Crystal	System	Method	Remark	Result
gaseous BCl3(py)	name: trichloro(pyridine)boron	r²SCAN-D4//ωB97X-D3(BJ)	not checked against measurements	vertical ionization potential 9.37 eV; first adiabatic ionization energy 9.19 eV; E(neutral) − E(anion) with both at the neutral equilibrium geometry 1.01 eV; electron affinity E(optimized neutral) − E(optimized anion) 1.46 eV; anion vertical electron detachment energy (VEDE) 1.66 eV
cluster of 5 Ta atoms on the bare GaN(10-10) surface	lowest-energy isomer identified, without surface reaction	PBEsol	the same calculation in r2SCAN+rVV10 missed its lab check; a larger cell may hold a lower, longer shape; rests on an intact structure that is metastable against reacting with the surface	binding energy per atom relative to isolated adatoms (positive = bound) 0.50 eV; E_detach (one atom to an isolated adatom) 0.65 eV; E_form per atom (vs. bulk metal) 1.90 eV; E_bind per atom, free-atom reference (positive = stable) 7.04 eV; E_frag (3 + 2 atoms, fragments adsorbed) 2.42 eV
the gas-phase reaction Sn(tBu)(NMe2)3 + H2O → Sn(tBu)(NMe2)2(OH) + HNMe2	-	ωB97M-V//PBE0-D3(BJ)	not checked against measurements	ΔrH(298 K) -31.1 kJ/mol; ΔG_rxn at 298 K and 1 bar -42 kJ/mol; ΔG_rxn at 500 K and 1 bar -50 kJ/mol; ΔG_rxn at 700 K and 1 bar -58 kJ/mol
clean (100)-oriented tungsten surface	one impact of a neutral 25 eV He atom, incident along the normal, on a line that passes 1.46 Å from W at the top and 1.59 Å from W at the top, slab at 0 K	r²SCAN molecular dynamics	one trajectory, not a mean	maximum depth reached by the incident He (zero at the highest slab atom, positive into the slab) 3.88 Å; distance of closest approach between the projectile and any W atom 1.07 Å; maximum W recoil energy in the slab 1.52 eV